Calculated properties

[RPBE//rev-vdW-DF2] Ru(CO)2 adsorbed on Ru(0001) (remark: the same calculation in rev-vdW-DF2 missed its lab check): reaction energy to form it from solid ruthenium and gaseous CH₄, H₂O and H₂ = 3.82 eV
[DD-PBE0] interstitial F in a-InGaZnO₄ at a reduced density of 4.75 g/cm³, site of a twofold-coordinated fluoride anion at charge -1, F–In distances of 2.16 and 2.24 Å, Fermi energy at the conduction band edge, with respect to ½F₂ (remark: a learned potential made the glass; not checked against measurements; one site in one model): E_f (q = -1) = -4.03 eV
[optB88-vdW//rev-vdW-DF2] c-SiSiSi/Mo(321) (remark: the same calculation in rev-vdW-DF2 missed its lab check; an adsorbate's atoms are at most weakly bonded to each other): formation energy relative to SiH₄(g) and H₂(g) = -3.14 eV